First-principles data

## Ni2HfSi2 in I4/mmm
r²SCAN results
lattice parameter a: 3.723 Å
cell parameter along the c axis: 9.629 Å

## Al2Ga3P3Sb2 in R3m, substitutional Si impurity at the Sb site (Si_Sb) (next to 4 Ga), 1 out of 8
HSE06 results
remark: doubtful: it includes the strain energy of another functional's geometry
substitutional energy: 0.6 eV

## SiSTe in P-1, substitutional Al impurity at the Si site (Al_Si), 1 out of 12
HSE06+D3(BJ) results
remark: doubtful
total spin magnetic moment of the cell: 1 Bohr magnetons

## Cu4NiCo in Cm
r²SCAN results
enthalpy of formation: 0.1 eV/atom

## Cu2KRb3P2 in Pm, neutral Rb vacancy defect (Vac_Rb) (site 3 of 3), supercell size: 32 atoms
r2SCAN+rVV10 results
highest spin magnetic moment among all atomic sites: 0.058 Bohr magnetons

## NbTaTi in P3m1, neutral Ta-on-Nb antisite defect (Ta_Nb), supercell size: 27 atoms
r²SCAN results
N(E) within ~0.4 eV of E_F: 1.358 states/eV per atom

## HfSn2GeO8 in Immm
r²SCAN results
hole conductivity effective mass (directional harmonic mean): 1.591 m0

## AlMn2O6, thin (10-10)-oriented layer, ~8 Å thick, indexed on the ordered crystal's axes
LDA results
N(E) within ~0.2 eV of E_F: 0.321 states/eV per atom
spin polarisation of the electronic states near the Fermi level: 97.26 %
highest spin magnetic moment among all atomic sites: 2.688 Bohr magnetons

## Sn3Zr5S in P63/mcm, neutral Sn interstitial (Sn_i), supercell size: 36 atoms
vdW-DF-C09 results
remark: doubtful: the average over energy may be far from the value at the Fermi level itself, and can even change the other way
N(E) within ~0.4 eV of E_F: 0.491 states/eV per atom

## NiCoMg6O8 in P4/mmm, neutral O vacancy defect (Vac_O) (next to 6 Mg), supercell size: 32 atoms
PBEsol results
remark: doubtful: the moment doesn't fit the electron count, so bands are partly filled on this k-mesh
N(E) within ~0.4 eV of E_F: 0.338 states/eV per atom
spin polarisation of the electronic states near the Fermi level: -61.77 %
total spin magnetic moment of the cell: 7.643 Bohr magnetons
highest spin magnetic moment among all atomic sites: 2.274 Bohr magnetons

## SrPdZnSn2 in P4/nmm, (100) surface, 6.8 Å film
r2SCAN+D3(BJ) results
γ_surf: 1.0 J/m²

## MoIr2 in Pnma, (100) surface, 4.8 Å film
GAM results
remark: doubtful: it includes the strain energy of another functional's geometry
γ_surf: 3.0 J/m²

## V8Cr in I4/mmm, (100) surface, 17.7 Å film
LDA results
N(E) within ~0.2 eV of E_F: 1.367 states/eV per atom

## Na2KCsTe2 in P-3m1, (10-10) face, 13.9-Å-thick slab
r²SCAN results
CBM depth below vacuum: 2.5 eV

## Be2Mg4Te3Se2S in Cm
PBEsol results
V/N: 25 Å^3/atom

## paramelaconite (Cu4O3), substitutional As impurity at the O site (As_O) (site 1 of 2), 1 out of 12
PBEsol results
spin polarisation of the electronic states near the Fermi level: -0.25 %

## TlSrO2Br in P21/m, (010) face, 4.4-Å-thick slab
r²SCAN results
ionisation energy: 6.0 eV

## Ni2Co in Immm, (001) face, 14.7-Å-thick slab
HSE06 results
remark: doubtful: the cells may be in different spin or electronic states, so their differences needn't come from the stated change
total magnetic moment per atom: 1.2 μB per atom

## MoW2S4Te2, neutral S vacancy defect (Vac_S) (site 4 of 4) in a sheet, supercell size: 27 atoms
LDA results
remark: doubtful
CBM depth below vacuum: 4.1 eV

## Al6CoGe2 in P31m
r2SCAN+SOC results
N(E) within ~0.4 eV of E_F: 0.249 states/eV per atom

## Cd3Zn5S2Se4Te2 in Cm
Stillinger-Weber (force field) results
bulk modulus B_0: 68 GPa

## Zn2Mg2CsAs3 in P-4m2, substitutional Ba impurity at the Cs site (Ba_Cs), 1 out of 4
r2SCAN+D4 results
substitutional energy: -0.2 eV

## AuNaI3 in C2/m, (010) face, 8.1-Å-thick slab
PBEsol results
ionisation energy: 6.3 eV

## SnNb2Ti in F-43m, (110) face, 4.6-Å-thick slab
r²SCAN results
average distance from each atom to its closest neighbor: 2.665 Å
film thickness t from the outermost nuclear positions: 3.145 Å
smallest interatomic separation: 2.578 Å

## Nb3Zn in Pm-3n, Ga substituting for Zn, 1 in 8
SOGGA results
N(E) within ~0.4 eV of E_F: 1.239 states/eV per atom

## 4Hb-TaS2 in P63/mmc, substitutional Na impurity at the Ta site (Na_Ta) (site 2 of 2), 1 out of 12
optB88-vdW results
substitutional energy: 3.3 eV

## NbW2Mo8 in C2/m, (001) surface, 11.9 Å film
SevenNet-0 (machine-learned potential) results
γ_surf: 3.2 J/m²

## Ni2Pt4Fe3 in C2/m
SevenNet-0 (machine-learned potential) results
enthalpy of formation: -0.2 eV/atom

## stannite Cu2ZnGeS4 in I-42m, Co substituting for Cu, 1 in 10
r²SCAN results
remark: doubtful: the run may have ended in a false, metastable or unconverged electronic or spin state
mean dopant–neighbour distance over the 4 closest atoms: 2.254 Å

## YB4 in P4/mbm, substitutional Mo impurity at the Y site (Mo_Y), 1 out of 8
BEEF-vdW results
remark: doubtful: it includes the strain energy of another functional's geometry
substitutional energy: 4.8 eV

## GaSF, substitutional Ge impurity at the Ga site (Ge_Ga) in a sheet, 1 out of 12
r²SCAN results
ionisation energy: 6.7 eV

## Co3Fe5 in I4/mmm
PBEsol+SOC results
total magnetic moment per atom: 2.3 μB per atom